Computed values

At the PBEsol level, the (10-10) surface of Mg3La3PdAu2 (P-62m) (13.4 Å film) shows an E<sub>surf</sub> of 1.11 J/m².